First-principles data

Q: What does HSE06 on r2SCAN geometries give for a Ga atom (bonded to 4 O; 3.92 Å from the defect) at an O vacancy holding one H (charge -1; as H on metal; the missing O was bonded to 1 Ga and 3 Zn; nearest metals Ga at 1.7 Å, Zn at 1.8 Å, Zn at 2.1 Å, Ga at 3.7 Å and In at 3.7 Å) in amorphous InGaZnO4 of low density (4.75 g/cm³) (remark: such values missed their lab check; a learned potential made the glass; it may ionize in a larger cell; metals trap two of the electrons, and in HSE06 such forms are almost never as stable as charge +1)?
A: The quadrupole coupling C_Q of ⁷¹Ga is 14.7 MHz.